DFT results

compound & symmetry & case & method & remark & specific surface energy [J m-2] & lab value \\
\hline
CrGeTe2 & P-3m1 & (10-10) surface, 14.4 Å film & LDA & doubtful: it includes the strain energy of another functional's geometry & 0.45 & - \\
(001) orthorhombic LaNiSi$_{2}$ surface & Cmcm & d$_{slab}$ = 4.1 Å & LDA & doubtful: it includes the strain energy of another functional's geometry & 1.64 & - \\
(001) monoclinic GaAlS$_{3}$ surface & C2/m & d$_{slab}$ = 20.6 Å & CHGNet 0.3.0 (machine-learned potential) & - & 0.41 & - \\
(010) orthorhombic Ti$_{2}$Nb$_{3}$CN$_{4}$ surface & Immm & d$_{slab}$ = 8.6 Å & SevenNet-0 (machine-learned potential) & - & 1.12 & - \\
(110) tetragonal Mn$_{2}$CoNi surface & P4/mmm & d$_{slab}$ = 8.1 Å & PW91 & doubtful: it includes the strain energy of another functional's geometry & 2.37 & - \\
AlB2-type MgB2 & P6/mmm & (11-20) surface, 6.2 Å film & PBE & - & 2.33 & - \\
(001) orthorhombic KNaTe surface & Pnma & d$_{slab}$ = 9.2 Å & MACE-MPA-0 (machine-learned potential) & - & 0.29 & - \\
(110) tetragonal Fe$_{2}$CoPd surface & P4/mmm & d$_{slab}$ = 7.6 Å & MACE-MPA-0 (machine-learned potential) & - & 1.83 & - \\
(11$\bar{2}$0) trigonal HgZnSSe surface & P3m1 & d$_{slab}$ = 6.1 Å & PBEsol & - & 0.27 & - \\
(11$\bar{2}$0) trigonal ordered Hg$_{0.5}$Zn$_{0.5}$Se surface & P3m1 & d$_{slab}$ = 6.2 Å & PET-MAD-S 1.6 (machine-learned potential) & - & 0.27 & - \\
orthorhombic tridymite (SiO2) & C2221 & (110) surface, 4.4 Å film & PBE & doubtful: it includes the strain energy of another functional's geometry & 0.53 & SiO2 (phase not stated): mean surface energy 0.287 J/m² \\
YTiGe & P4/nmm & (100) surface, 8.0 Å film & LDA & doubtful: it includes the strain energy of another functional's geometry & 1.83 & - \\
alpha-MgH2 & P42/mnm & (001) surface, 9.0 Å film & PET-MAD-S 1.6 (machine-learned potential) & - & 0.80 & - \\
(010) monoclinic ordered NiGe$_{0.5}$Si$_{0.5}$ surface & P2$_{1}$/m & d$_{slab}$ = 5.1 Å & PBE & - & 1.52 & - \\
(010) orthorhombic MgAl$_{2}$ surface & Cmmm & d$_{slab}$ = 18.9 Å & PET-OMat-S (machine-learned potential) & - & 0.70 & - \\
(11$\bar{2}$0) trigonal BeZnSe$_{2}$ surface & P3m1 & d$_{slab}$ = 5.8 Å & PBE & - & 0.29 & - \\
(110) tetragonal HfTaNbC$_{3}$ surface & I4mm & d$_{slab}$ = 9.0 Å & r²SCAN+D3(BJ)-ATM & - & 1.80 & - \\
CoPtSi4 & P4/mmm & (101) surface, 9.6 Å film & PBEsol & - & 1.22 & - \\
In3Ga2As5 & I-4m2 & (100) surface, 6.4 Å film & LAK & doubtful: it includes the strain energy of another functional's geometry & 0.65 & - \\
(11$\bar{2}$0) rhombohedral AlBAsSb surface & R3m & d$_{slab}$ = 5.8 Å & LDA & doubtful: it includes the strain energy of another functional's geometry & 0.24 & - \\
(100) monoclinic Ta$_{2}$NbAl$_{9}$ surface & C2/m & d$_{slab}$ = 12.7 Å & SevenNet-0 (machine-learned potential) & - & 1.68 & - \\
(110) cubic copper surface & Fm$\bar{3}$m & d$_{slab}$ = 3.9 Å & PBEsol & doubtful: it includes the strain energy of another functional's geometry & 1.87 & Cu (Fm-3m): mean surface energy 1.725 J/m² (crystal-vapour) \\
(100) tetragonal lutetium nickel borocarbide surface & I4/mmm & d$_{slab}$ = 3.4 Å & LDA & - & 2.61 & - \\
(010) monoclinic YSc$_{2}$InN$_{4}$ surface & C2/m & d$_{slab}$ = 8.2 Å & PET-MAD-S 1.6+D3(BJ) (machine-learned potential) & - & 2.78 & - \\
(11$\bar{2}$0) hexagonal ordered Hf$_{0.5}$Zr$_{0.5}$ surface & P$\bar{6}$m2 & d$_{slab}$ = 7.9 Å & PBE & doubtful: it includes the strain energy of another functional's geometry & 1.77 & - \\
Ni & Fm-3m & (001) surface, 8.7 Å film & SevenNet-l3i5 (machine-learned potential) & - & 2.25 & Ni (Fm-3m): mean surface energy 1.81 J/m² (solid-vapor, at the melting point) \\
(110) tetragonal sodium lanthanum oxide surface & I4$_{1}$/amd & d$_{slab}$ = 8.5 Å & PBE+D3 & doubtful: it includes the strain energy of another functional's geometry & 1.52 & - \\
(11$\bar{2}$0) rhombohedral GaAlAsSb surface & R3m & d$_{slab}$ = 8.4 Å & LDA & - & 0.72 & - \\
alpha-AgGaO2 & R-3m & (11-20) surface, 7.5 Å film & PET-MAD-S 1.6 (machine-learned potential) & - & 1.11 & - \\
(11$\bar{2}$0) trigonal SrCdAlSi$_{2}$ surface & P3m1 & d$_{slab}$ = 4.3 Å & PET-OMat-S (machine-learned potential) & - & 0.63 & - \\
Ni3N & P6322 & (11-20) surface, 9.2 Å film & PBE & - & 1.75 & - \\
(100) monoclinic AgIn surface & C2/m & d$_{slab}$ = 14.3 Å & r2SCAN & doubtful: the cells may differ in a second way, such as a distortion that only some of them made, so their differences needn't come from the stated change & 0.57 & - \\